Simulation summary

Compound	Space group	Case	Method	Remark	Surface energy [J/m2]
WTiC₂ (112̄0)	#187	3.6-Å-thick slab	r2SCAN meta-GGA	-	2.21
Si₃C (100)	#31	6.7-Å-thick slab	MEAM (force field)	-	2.34
HfPtGe₂ (100)	#31	7.6-Å-thick slab	r2SCAN+SOC	doubtful: it includes the strain energy of another functional's geometry	1.49
Ta₃Ge₄Si₂ (001)	#21	6.7-Å-thick slab	DFT (PBE)	doubtful: it includes the strain energy of another functional's geometry	1.74